Simulation summary

| Compound | Symmetry | System | Theory | Remark | Result |
|---|---|---|---|---|---|
| non-crystalline HfO₂ carrying 6.7 OH per nm² of surface | - | C atom (in CO2; bonded to 2 O, and to O of the surface) of reacted CO2 (turned into CHO3 (with OH from the slab, on Hf)), coverage 0.84 per nm² | HSE06 ΔSCF on r²SCAN+rVV10 geometries | not checked against measurements; one small patch, and a learned potential made the glass; other products may be lower; less sure, as electrons probably drifted into a level that the hole pulls down | core-level C 1s binding-energy shift (relative to C bonded to 2 O in gaseous CO2) -3.47 eV |
| (-111)-oriented monoclinic ZrO₂ after surface hydroxylation (4.5 × 10¹⁴ OH/cm² in bridging sites) | - | C atom (in C2H5S; bonded to 3 H and C) of the adsorbed product of the step OH* + EtSH → SEt* + H2O, coverage 0.75 per nm² | PBEsol ΔSCF on r²SCAN+rVV10 geometries | not checked against measurements; the product may have lower forms | core-level C 1s binding-energy shift (relative to C bonded to 3 H and C in gaseous EtSH) -1.72 eV |
| bare (0001)-oriented ruthenium surface | - | C atom (bonded to 3 H and N; C-N 1.45 Å; one of 4 alike) of intact adsorbed Sn(NMe2)4, coverage 0.99 per nm² | r²SCAN ΔSCF on r²SCAN+rVV10 geometries | not checked against measurements; partly dissociated, with a bond stretched by over 18%; at best metastable, as a reacted form is lower | core-level C 1s binding-energy shift (relative to C bonded to 3 H and N in gaseous Sn(NMe2)4, after adding the adsorbate-free surface's work function) -1.09 eV; initial-state part of the C 1s shift (relative to C bonded to 3 H and N in gaseous Sn(NMe2)4, after adding the adsorbate-free surface's work function) 1.48 eV; final-state (screening) part of the C 1s shift (relative to C bonded to 3 H and N in gaseous Sn(NMe2)4, after adding the adsorbate-free surface's work function) -2.57 eV |
| SiO₂(101) (α-cristobalite, single SiOH: 4.9 nm⁻²) | - | C atom (in C6H20HfLaN3O2; bonded to 3 H, N and La) of the adsorbed product of the step La-O-H* + Hf(NMe2)4 → La-O-Hf(NMe2)3* + HNMe2 (earlier: LaCp3 binds at O-H and loses Cp as CpH, then H2O replaces the grafted group's Cp with OH, releasing CpH (twice)), coverage 0.61 per nm² | r²SCAN ΔSCF on r²SCAN+rVV10 geometries | not checked against measurements; the product may have lower forms; less sure, as electrons probably drifted into a level that the hole pulls down | core-level C 1s binding-energy shift (relative to C bonded to 3 H and N in gaseous Hf(NMe2)4) 0.77 eV; final-state (screening) part of the C 1s shift (relative to C bonded to 3 H and N in gaseous Hf(NMe2)4) -0.59 eV |
| bare (110)-oriented molybdenum surface | - | C atom (in CH3; bonded to 3 H, and to 3 Mo of the surface) of the adsorbed product of the step Pt(MeCp)Me3 → Pt(MeCp)Me2* + Me*, coverage 0.89 per nm² | PBEsol ΔSCF on r²SCAN+rVV10 geometries | not checked against measurements; the product may have lower forms | core-level C 1s binding-energy shift (relative to C bonded to 3 H and C in gaseous Pt(MeCp)Me3, after adding the adsorbate-free surface's work function) -1.85 eV |
| bare (111)-oriented aluminum surface | - | C atom (bonded to 3 H and C) of intact adsorbed EtSH, coverage 0.91 per nm² | RPBE ΔSCF on r²SCAN+rVV10 geometries | not checked against measurements; the hole is probably overscreened in this small cell | core-level C 1s binding-energy shift (relative to C bonded to 3 H and C in gaseous EtSH, after adding the adsorbate-free surface's work function) -1.17 eV |
| carbon | Fd-3m, No. 227 | Sn substitutional, charge 0, atom: C with 4 C at 1.54 to 1.57 Å, 3.0 Å from the defect | r²SCAN ΔSCF | such values missed their lab check | core-level C 1s binding-energy shift (relative to the perfect crystal) 0.10 eV; initial-state part of the C 1s shift (relative to the perfect crystal) 0.17 eV; final-state (screening) part of the C 1s shift (relative to the perfect crystal) -0.07 eV |
| Si(100)-(2×1), with one H on each dimer atom | - | C atom (in C5H3F6O2; bonded to 3 F and C; one of 2 alike) of reacted hexafluoroacetylacetone (enol) (turned into C5H3F6O2 (with H from the slab, on Si)), coverage 0.85 per nm² | PBEsol ΔSCF on r²SCAN+rVV10 geometries | not checked against measurements; other products may be lower | core-level C 1s binding-energy shift (relative to C bonded to 3 F and C in gaseous Hhfac, 1.34, 1.34, 1.34 and 1.52 Å from its heavy neighbours) -2.11 eV |